According to RPBE//rev-vdW-DF2, the reaction Co(acac)* + H* → Co* + Hacac* on Si-terminated CoSi2(111) (Hacac: acetylacetone (enol), acac: acetylacetonate) has an activation barrier from the separately adsorbed reactants of 0.85 eV.

At the ωB97X-D3(BJ) level, gaseous Co(SiH3)(CO) (name: carbonyl(silyl)cobalt) shows a zero-point energy of 0.863 eV, a lowest harmonic wavenumber of 55 cm-1 and a highest harmonic wavenumber of 2196 cm-1.

At the HISS level, the C_Si–v_Si complex in Si (net spin 1 μB at charge -1 and 0 μB at charge -2) (remark: the spin is unsure; such values missed their lab check) shows a vertical photoionization energy (electron release from charge -2) of 0.45 eV and a vertical emission energy if radiative (hole capture at charge -2) of 0.97 eV.

At the optB88-vdW//rev-vdW-DF2 level, Ta(N(CH3)2)4N adsorbed on N-terminated ε-TaN(10-11) (remark: the same calculation in rev-vdW-DF2 missed its lab check; some starts fell apart, so it may be short-lived) shows a formation energy (against Ta(s), CH4(g), NH3(g) and H2(g)) of 1.48 eV.

At the optB88-vdW//r2SCAN+rVV10 level, the reaction Ru(tmm)(CO)3 → C7H5O3Ru* + H* (by C-H scission; Ru(tmm)(CO)3 = tricarbonyl(trimethylenemethane)ruthenium) at a full inhibitor layer of acetylacetone (enol) (bound by Hacac → C5H7O2* + ½ H2; 3.3 per nm²) on bare Mo(110) (1.54 nm² cell) (remark: not checked against measurements) shows a transition-state energy (relative to the separated reactants) of 2.61 eV, an activation barrier (from the adsorbed state) of 3.26 eV, a shift of the transition-state energy by the inhibitor (inhibited less uninhibited surface, each at its best site) of 6.89 eV and a reaction energy (from the separated reactants to the adsorbed products) of 1.74 eV.

According to HISS + transition-state theory with a kT/h prefactor, oxygen vacancy (V_O) close to the interface between amorphous ZrO2 and amorphous SiO2 (1.2 Å into the amorphous ZrO2 from interface 1, total charge +1, reaction: H in the O vacancy → the vacancy + H on a nearby anion) (remark: one path at one site in one model; an end point may not be fully relaxed; more than one step, with one saddle converged; the products have a lower arrangement; not checked against measurements) has a log10 of the zero-point-corrected reverse rate per second (at 125 °C) of 10.8 and a log10 of the zero-point-corrected reverse rate per second (at 400 °C) of 11.9.

According to detailed balance with unit sticking on optB88-vdW//rev-vdW-DF2, CHCCHCCHCHO_ads on ruthenium (0001) (remark: the same calculation in rev-vdW-DF2 missed its lab check on binding energies) has a log10 of the desorption rate constant in s⁻¹ (200 °C) of -42.6, a log10 of the desorption rate constant in s⁻¹ (300 °C) of -31.5 and a log10 of the desorption rate constant in s⁻¹ (400 °C) of -23.6.

At the scalar-relativistic r2SCAN level, an isolated pair of neutral Ag and In atoms (lowest electronic state found, spin-unrestricted) shows a net number of unpaired spins (0.9 Å apart) of 2, a net number of unpaired spins (1 Å apart) of 2, a net number of unpaired spins (1.1 Å apart) of 2, a net number of unpaired spins (1.2 Å apart) of 2, a net number of unpaired spins (1.3 Å apart) of 2 and a net number of unpaired spins (1.4 Å apart) of 2.

At the TASK level, Ga on As's site near the interface of pseudomorphic Al0.25Ga0.75As on GaAs(001) (4.9 Å into the Al0.25Ga0.75As from interface 1, at a site bonded to 1 Al + 3 Ga) (remark: one site in one model; the same calculation in HSE06 missed its lab check) shows a transition level above valence band of GaAs (0/-1) of 0.33 eV and a transition level above valence band of GaAs (-1/-2) of 0.69 eV.

At the r2SCAN+rVV10 level, the reaction Si-C + NH3 → Si-NH2 + H-C of one molecule with one Si-C bond in Si40C44H60 model of a-SiC:H at 42 at% H (at one 1.88 Å bond picked as typical, with the attacked Si bonded to 4 C, and the leaving C to 2 H and 2 Si at angles of 107°, 108° and 111° to the bond) (remark: not checked against measurements; the glass is a bond-switching model) shows an energy of the molecule beside the bond before it reacts (relative to the free gas and the empty glass) of -0.37 eV.

At the DFT-r2SCAN level, a Si dangling bond (backed by three C) with B in place of the Si near the interface of SiO2 on the polar faces of 4H-SiC (0.8 Å into the 4H-SiC from interface 1, the Si face, (0001), of 4H-SiC against SiO2) (remark: one site in one model; not checked against measurements) shows a passivation reaction energy (negative if exothermic) exchanging atoms with α-rhombohedral B and Si (Fermi level at mid-gap of 4H-SiC) of -0.51 eV.

According to rev-vdW-DF2, isolated molybdenum adatom on an unsupported 2H-MoS2 monolayer (remark: the same atoms are lower as another defect; such values missed their lab check) has a transition level above valence band (+1/0) of 0.81 eV, a transition level below conduction band (+1/0) of 0.91 eV, a transition level relative to the vacuum level (+1/0) of -5.35 eV, a transition level above valence band (0/-1) of 1.68 eV, a transition level below conduction band (0/-1) of 0.05 eV and a transition level relative to the vacuum level (0/-1) of -4.48 eV.

According to DFT-r2SCAN, an In atom (neighbours O at 2.07, 2.10, 2.11, 2.19 and 2.61 Å; H at 2.21 Å; nearest metal Ga at 3.21 Å; 2.21 Å from the defect) at interstitial H (charge 0; as H on metal; nearest metals Zn at 1.7 Å, In at 2.2 Å, Ga at 2.7 Å, Ga at 3.1 Å and Ga at 3.2 Å) in amorphous form of InGaZnO4 (remark: a learned potential made the glass; the structure isn't a minimum in HSE06; this method's Ga and In couplings were 30 to 70% too small in two measured radicals; the isotropic part lacks core polarization; this form is never the stable one in HSE06) has an isotropic ¹¹⁵In hyperfine coupling of -136 MHz, a principal ¹¹⁵In hyperfine value (smallest in size) of -113 MHz, a principal ¹¹⁵In hyperfine value (middle in size) of -145 MHz and a principal ¹¹⁵In hyperfine value (largest in size) of -151 MHz.

According to r2SCAN ΔSCF, a Zn atom (neighbours O at 1.91, 1.92, 1.95 and 1.98 Å; nearest metal Zn at 2.81 Å; 2.4 Å from the defect) at interstitial H (charge +1; as a hydroxyl; nearest metals Zn at 2.4 Å, In at 2.5 Å, Ga at 2.5 Å, Ga at 2.5 Å and Zn at 2.6 Å) in amorphous In-Ga-Zn-O (In:Ga:Zn = 2:1:2) (remark: not checked against measurements; a learned potential made the glass; without the cell's charged background, about 0.2 eV higher per unit of positive charge) has a core-level Zn 2p binding-energy shift (relative to its element's mean in the defect-free film) of 0.05 eV.

According to rev-vdW-DF2 on r2SCAN+rVV10 geometries, single Al atom on freestanding 1H-WSe2 monolayer with two adjacent Se vacancies in the top Se layer (remark: not checked against measurements) has a barrier to pass through the sheet from where it lands (from above) of 2.76 eV and a barrier to pass through the sheet from where it lands (from below) of 1.84 eV.

At the DFT-HSE06 level, Ru_In in bixbyite In2O3 (on the 8a site with 6 O neighbours at a mean 2.18 Å) (remark: less sure for a partly filled d or f shell; the host's gap may be too narrow) shows a transition level above valence band (+2/+1) of 1.33 eV, a transition level below conduction band (+2/+1) of 1.28 eV, a transition level above valence band (+1/0) of 2.40 eV and a transition level below conduction band (+1/0) of 0.21 eV.